First-principles data

crystal  system  method  remark  minimum N–H bond length [angstrom]  maximum bond distance r_max(N–H) [angstrom]  nitrogen–titanium bond length [angstrom]  nitrogen–hafnium bond length [angstrom]  z coordinate relative to the highest non-hydrogen atom of the slab without adsorbate [angstrom]
β-Si3N4(0001) with 6.0 NH2 and 6.0 NH per nm²  N atom (in Cl3H5HfN3Ti; bonded to 2 H, Ti and Hf) of the adsorbed product of the step Hf-N-H* + TiCl4 → Hf-N-TiCl3* + HCl (earlier: HfCl4 binds at N-H and loses Cl as HCl, then NH3 replaces the grafted group's Cl with NH2, releasing HCl (three times)), coverage 0.67 per nm²  r²SCAN+rVV10  the product may have lower forms  1.01  1.02  2.09  2.23  1.9